Ga$_4$Al$_3$As$_7$ (space group No. 1), neutral arsenic self-interstitial, pure-element reservoirs, 42-atom supercell by LDA (remark: doubtful: it includes the strain energy of another functional's geometry) → formation energy 3.01 eV
WAl$_3$ (space group No. 25), neutral aluminum vacancy defect (site 3 of 3), Al-rich limit, 32-atom supercell by r²SCAN → formation energy 2.15 eV
RhCo$_2$Al$_3$ (space group No. 123), neutral rhodium vacancy defect, pure-element reservoirs, 24-atom supercell by SevenNet-0 (machine-learned potential) → formation energy 2.06 eV
Zr$_3$Ti$_4$NiSi$_8$ (space group No. 6), neutral zirconium vacancy defect (site 2 of 3), pure-element reservoirs, 32-atom supercell by LDA (remark: doubtful: it includes the strain energy of another functional's geometry) → formation energy 3.84 eV